Computed values

YIn3GaN5 (R3m) / GGA-PBEsol / elastic constant C33 256.3 GPa / elastic constant C44 18.73 GPa / Poisson's ratio (Hill average) 0.372 / longitudinal speed of sound in a polycrystal 5.422 km/s / transverse speed of sound in a polycrystal 2.449 km/s / elastic Debye temperature 332.5 K
AlNbO$_6$Sr$_2$ (I4/m, #87) / GGA-PBEsol / elastic constant C33 309.9 GPa / elastic constant C44 75.59 GPa / Poisson's ratio (Hill average) 0.282 / longitudinal speed of sound in a polycrystal 7.349 km/s / transverse speed of sound in a polycrystal 4.051 km/s / elastic Debye temperature 592.0 K
CdLi$_2$SiTe$_4$ (I-42m, #121) / GGA-PBEsol / elastic constant C33 35.14 GPa / elastic constant C44 9.50 GPa / Poisson's ratio (Hill average) 0.343 / longitudinal speed of sound in a polycrystal 3.056 km/s / transverse speed of sound in a polycrystal 1.494 km/s / elastic Debye temperature 161.5 K
K₂BiO₃F (I4mm) / GGA-PBEsol / elastic constant C33 83.08 GPa / elastic constant C44 17.09 GPa / Poisson's ratio (Hill average) 0.290 / longitudinal speed of sound in a polycrystal 4.336 km/s / transverse speed of sound in a polycrystal 2.356 km/s / elastic Debye temperature 305.8 K
BaC$_2$MgO$_6$ (R-3, #148) / GGA-PBEsol / elastic constant C33 69.58 GPa / elastic constant C44 20.30 GPa / Poisson's ratio (Hill average) 0.314 / longitudinal speed of sound in a polycrystal 5.493 km/s / transverse speed of sound in a polycrystal 2.860 km/s / elastic Debye temperature 414.6 K
Sr5Ga (P4/mmm) / GGA-PBEsol / elastic constant C33 25.91 GPa / elastic constant C44 11.55 GPa / Drude plasma energy (mean over directions) 2.055 eV / Drude plasma energy (in the basal plane) 2.316 eV / Drude plasma energy (along c) 1.393 eV / resistivity times mean free path, ρλ (mean over directions) 38.87 10⁻¹⁶ Ω m²
NbS$_3$TeZr (P3m1, #156) / rVV10 / elastic constant C33 46.07 GPa / elastic constant C44 6.61 GPa / Poisson's ratio (Hill average) 0.300
Al$_3$Cu$_3$Rh$_2$ (P-62m, #189) / GGA-PBEsol / elastic constant C33 272.4 GPa / elastic constant C44 67.68 GPa / Poisson's ratio (Hill average) 0.339 / longitudinal speed of sound in a polycrystal 5.625 km/s / transverse speed of sound in a polycrystal 2.774 km/s / elastic Debye temperature 390.2 K
MgSe$_6$TeZn$_6$ (R3m, #160) / GGA-PBEsol / elastic constant C33 110.7 GPa / elastic constant C44 19.01 GPa / Poisson's ratio (Hill average) 0.319 / longitudinal speed of sound in a polycrystal 4.228 km/s / transverse speed of sound in a polycrystal 2.182 km/s / elastic Debye temperature 253.4 K
eta-N$_2$Ti$_3$ (R-3m, #166) / HSE06 / elastic constant C33 483.1 GPa / elastic constant C44 137.9 GPa / Poisson's ratio (Hill average) 0.223 / longitudinal speed of sound in a polycrystal 9.327 km/s / transverse speed of sound in a polycrystal 5.571 km/s / elastic Debye temperature 826.5 K
Te$_2$V$_3$ (I4/mmm, #139) / HSE06+D3(BJ) / elastic constant C33 137.7 GPa / elastic constant C44 8.38 GPa / Poisson's ratio (Hill average) 0.342
Al$_5$Ir$_4$Rh (P4/m, #83) / GGA-PBEsol / elastic constant C33 380.6 GPa / elastic constant C44 135.7 GPa / Poisson's ratio (Hill average) 0.293 / longitudinal speed of sound in a polycrystal 5.605 km/s / transverse speed of sound in a polycrystal 3.034 km/s / elastic Debye temperature 425.4 K
CuH$_2$Hf$_2$ (I4/mmm, #139) / HSE06 (remark: doubtful: it relaxed to a cell whose proportions differ from the given one's by over 8%) / elastic constant C33 191.5 GPa / elastic constant C44 55.36 GPa / Poisson's ratio (Hill average) 0.341 / longitudinal speed of sound in a polycrystal 4.255 km/s / transverse speed of sound in a polycrystal 2.090 km/s / elastic Debye temperature 304.7 K
GeTi$_3$ (Pm-3m, #221) / HISS / elastic constant C33 194.0 GPa / elastic constant C44 114.8 GPa / Poisson's ratio (Hill average) 0.273
Cr$_8$HfTa$_3$ (P-4m2, #115) / HSE06 / elastic constant C33 334.3 GPa / elastic constant C44 104.3 GPa / Poisson's ratio (Hill average) 0.356 / longitudinal speed of sound in a polycrystal 5.674 km/s / transverse speed of sound in a polycrystal 2.683 km/s / elastic Debye temperature 375.6 K
AsAuCu$_2$Se$_4$ (I-42m, #121) / GGA-PBEsol / elastic constant C33 81.75 GPa / elastic constant C44 26.44 GPa / highest zone-centre vibration of the computed cell 224.1 cm⁻¹ / Poisson's ratio (Hill average) 0.372 / longitudinal speed of sound in a polycrystal 3.804 km/s / transverse speed of sound in a polycrystal 1.717 km/s
Pt5Zn (P4/mmm) / GGA-PBEsol / elastic constant C33 314.2 GPa / elastic constant C44 79.79 GPa / Drude plasma energy (mean over directions) 6.421 eV / Drude plasma energy (in the basal plane) 7.122 eV / Drude plasma energy (along c) 4.716 eV / resistivity times mean free path, ρλ (mean over directions) 6.312 10⁻¹⁶ Ω m²
HfN$_4$Nb$_2$Ta (P3m1, #156) / GGA-PBEsol / elastic constant C33 649.5 GPa / elastic constant C44 181.8 GPa / Poisson's ratio (Hill average) 0.245 / longitudinal speed of sound in a polycrystal 7.147 km/s / transverse speed of sound in a polycrystal 4.156 km/s / elastic Debye temperature 623.9 K
CaRhSi (P4/nmm, #129) / r²SCAN / elastic constant C33 78.39 GPa / elastic constant C44 46.97 GPa / Poisson's ratio (Hill average) 0.221 / longitudinal speed of sound in a polycrystal 5.504 km/s / transverse speed of sound in a polycrystal 3.293 km/s / elastic Debye temperature 402.9 K
CaO$_2$Tl$_2$ (R-3m, #166) / rev-vdW-DF2 / elastic constant C33 41.16 GPa / elastic constant C44 12.17 GPa / Poisson's ratio (Hill average) 0.270
Sr2Rh3Sn (R-3m) / GGA-PBEsol / elastic constant C33 193.2 GPa / elastic constant C44 36.82 GPa / Drude plasma energy (mean over directions) 3.779 eV / Drude plasma energy (in the basal plane) 3.377 eV / Drude plasma energy (along c) 4.475 eV / resistivity times mean free path, ρλ (mean over directions) 15.93 10⁻¹⁶ Ω m²
NRuZr (P4/nmm, #129) / GGA-PBEsol / elastic constant C33 461.3 GPa / elastic constant C44 125.8 GPa / Poisson's ratio (Hill average) 0.273 / longitudinal speed of sound in a polycrystal 7.134 km/s / transverse speed of sound in a polycrystal 3.986 km/s / elastic Debye temperature 568.2 K
EuGe2-type CaSi$_2$ / GGA-PBEsol / elastic constant C33 68.90 GPa / elastic constant C44 43.76 GPa / highest zone-centre vibration of the computed cell 438.5 cm⁻¹ / Poisson's ratio (Hill average) 0.265 / longitudinal speed of sound in a polycrystal 6.576 km/s / transverse speed of sound in a polycrystal 3.717 km/s
F$_3$Li$_3$O$_3$W (R3, #146) / Hartree-Fock / elastic constant C33 134.1 GPa / elastic constant C44 18.65 GPa / Poisson's ratio (Hill average) 0.307 / longitudinal speed of sound in a polycrystal 4.549 km/s / transverse speed of sound in a polycrystal 2.401 km/s / elastic Debye temperature 365.2 K
AlCaIr$_2$Zr (I-4m2, #119) / HSE12s / elastic constant C33 216.7 GPa / elastic constant C44 27.33 GPa / Poisson's ratio (Hill average) 0.380 / longitudinal speed of sound in a polycrystal 4.406 km/s / transverse speed of sound in a polycrystal 1.941 km/s / elastic Debye temperature 240.0 K
AgO$_2$Sr (P4/mmm, #123) / HSE06 / elastic constant C33 140.9 GPa / elastic constant C44 24.68 GPa / Poisson's ratio (Hill average) 0.286 / longitudinal speed of sound in a polycrystal 5.173 km/s / transverse speed of sound in a polycrystal 2.831 km/s / elastic Debye temperature 382.2 K
AlCuI$_4$ (I-4, #82) / HSE06 / elastic constant C33 15.54 GPa / elastic constant C44 8.07 GPa / Poisson's ratio (Hill average) 0.172 / longitudinal speed of sound in a polycrystal 1.772 km/s / transverse speed of sound in a polycrystal 1.115 km/s / elastic Debye temperature 106.5 K
Cl$_6$CsNa$_2$Rh (R-3, #148) / GGA-PBEsol / elastic constant C33 20.53 GPa / elastic constant C44 4.62 GPa / Poisson's ratio (Hill average) 0.296 / longitudinal speed of sound in a polycrystal 2.925 km/s / transverse speed of sound in a polycrystal 1.575 km/s / elastic Debye temperature 168.1 K
CaO$_6$SW (P3, #143) / GGA-PBEsol / elastic constant C33 64.30 GPa / elastic constant C44 31.43 GPa / Poisson's ratio (Hill average) 0.290 / longitudinal speed of sound in a polycrystal 4.369 km/s / transverse speed of sound in a polycrystal 2.375 km/s / elastic Debye temperature 332.5 K
TiTaNbAl5 (P4/mmm) / HSE06 / elastic constant C33 246.0 GPa / elastic constant C44 102.1 GPa / Poisson's ratio (Hill average) 0.240
CdCsNaS$_2$ (P3m1, #156) / GGA-PBEsol / elastic constant C33 56.51 GPa / elastic constant C44 19.28 GPa / Poisson's ratio (Hill average) 0.281 / longitudinal speed of sound in a polycrystal 3.632 km/s / transverse speed of sound in a polycrystal 2.006 km/s / elastic Debye temperature 219.8 K
Cu$_2$NiZn (P4/mmm, #123) / GGA-PBEsol / elastic constant C33 228.5 GPa / elastic constant C44 105.9 GPa / Poisson's ratio (Hill average) 0.311 / longitudinal speed of sound in a polycrystal 5.398 km/s / transverse speed of sound in a polycrystal 2.827 km/s / elastic Debye temperature 417.9 K